First-principles data

α-Al2O3 (R-3c), Hf on Al's site next to a vacancy of Al, charge +1, spin 3/2, about C1 symmetry, nucleus: O with 4 Al at 1.88 to 2.05 Å, 5.12 Å from the atom with the most spin / HSE06 (remark: the ground state is unsure) / smallest-magnitude principal value of the ¹⁷O hyperfine tensor 0.62 MHz / ¹⁷O A-tensor eigenvalue of intermediate magnitude 0.69 MHz / oxygen-17 hyperfine interaction tensor eigenvalue farthest from zero -33.3 MHz / core spin-polarisation contribution to A_iso(¹⁷O) 9.41 MHz
monoclinic hafnia, technetium-for-hafnium substitution, charge +1, spin 1, about C1 symmetry, nucleus: O with 1 Tc at 1.97 Å and 2 Hf at 2.11 to 2.15 Å, 1.97 Å from the atom with the most spin / HSE06 / smallest-magnitude principal value of the ¹⁷O hyperfine tensor 0.07 MHz / ¹⁷O A-tensor eigenvalue of intermediate magnitude 8.70 MHz / oxygen-17 hyperfine interaction tensor eigenvalue farthest from zero -15.4 MHz / core spin-polarisation contribution to A_iso(¹⁷O) 6.42 MHz
monoclinic ZrO2, Nb_{Zr}-H_{i}, charge -1, spin 1/2, about C1 symmetry, nucleus: O with 3 Zr at 2.09 to 2.25 Å, 1 H at 2.16 Å and 1 Nb at 2.18 Å, 2.18 Å from the atom with the most spin / HSE06 / smallest-magnitude principal value of the ¹⁷O hyperfine tensor -1.98 MHz / ¹⁷O A-tensor eigenvalue of intermediate magnitude 5.71 MHz / oxygen-17 hyperfine interaction tensor eigenvalue farthest from zero 7.69 MHz / core spin-polarisation contribution to A_iso(¹⁷O) 0.81 MHz